Calculated properties

| formula | system | method | remark | Q_Bader of N (ground state) [e] | q_Bader(N) with the core hole (hole charge included) [e] |
|---|---|---|---|---|---|
| bare β-Si3N4 (0001) surface | surface N atom (bonded to 2 Si, and to Al of the adsorbate; 0.3 Å below the adsorbate-free surface's top heavy atom) beside intact adsorbed AlMe2(OiPr), coverage 0.67 per nm² | r²SCAN on r²SCAN+rVV10 geometries | the surface is metastable, as it has a lower form; at best metastable, as a reacted form is lower | -2.30 | -1.70 |